Calculated properties

KNaO6Ta2 (R3m, no. 160)
functional: r2SCAN
formation energy from the elements: -2.9 eV per atom

KDyP2O7·2H2O (P21/c, no. 14)
functional: r2SCAN
formation energy from the elements: -2.2 eV per atom

BaSe6Si4Sr7 (P21/m, no. 11)
functional: r2SCAN
formation energy from the elements: -1.7 eV per atom

Pt2ThU (Pmmn, no. 59)
functional: r2SCAN
formation energy from the elements: -1.1 eV per atom

VAl14 (P42/mnm)
functional: r2SCAN
formation energy from the elements: 0.0 eV per atom

BiAlTeO6 (P-31c)
functional: r2SCAN
formation energy from the elements: -1.8 eV per atom

LaNi3 (R-3m, no. 166)
functional: r2SCAN+rVV10
formation energy from the elements: -0.3 eV per atom
expt.: formation enthalpy = -84.1 kJ/mol

FeK6O12W2 (C2/m, no. 12)
functional: r2SCAN+U
formation energy from the elements: -2.0 eV per atom

Cl2Mg3O10Si4 (C2/m, no. 12)
functional: r2SCAN+U+rVV10
formation energy from the elements: -3.0 eV per atom

Sr10PbBi4HfO24 (P-1)
functional: r2SCAN
formation energy from the elements: -2.3 eV per atom

PKU-5 (Al4B6O15)
functional: r2SCAN+rVV10
formation energy from the elements: -2.9 eV per atom

Ag4CsI5 (P213, no. 198)
functional: r2SCAN+rVV10
formation energy from the elements: -0.6 eV per atom

half-Heusler TiIrSb (F-43m)
functional: r2SCAN
formation energy from the elements: -0.9 eV per atom

Zr4TaGe3 (I4/mcm)
functional: r2SCAN
formation energy from the elements: -0.8 eV per atom

Hf2N2Te (Immm, no. 71)
functional: HSEsol
formation energy from the elements: -1.6 eV per atom

F7SbSn (P-1, no. 2)
functional: r2SCAN
formation energy from the elements: -2.5 eV per atom

Li29Zn2O(CN2)15(NH2) (Cm, no. 8)
functional: r2SCAN
formation energy from the elements: -0.7 eV per atom

FeO (I4/mmm, no. 139)
functional: r2SCAN+U+rVV10
formation energy from the elements: -1.4 eV per atom
expt.: FeO (Fm-3m): formation enthalpy = -64.3 kcal/mol (291 K)

Ag2Mo4S9 (P21, no. 4)
functional: HSE06+D3
formation energy from the elements: -0.7 eV per atom

Na3NbS4 (P-421c, no. 114)
functional: r2SCAN+rVV10
formation energy from the elements: -1.3 eV per atom

N2O6Zn (I-42d, no. 122)
functional: r2SCAN+U+rVV10
formation energy from the elements: -0.6 eV per atom
expt.: N2O6Zn (Pa-3): formation enthalpy = -0.557 eV/atom (298 K)

Ag3Ge5As6 (I-4)
functional: r2SCAN
formation energy from the elements: 0.0 eV per atom

MgNi4O8 (R-3m, no. 166)
functional: r2SCAN+U+rVV10
formation energy from the elements: -1.2 eV per atom

MnO2 (Pa-3, no. 205)
functional: r2SCAN
formation energy from the elements: -1.8 eV per atom
expt.: MnO2 (TiO2 type): formation enthalpy = -1.8 eV/atom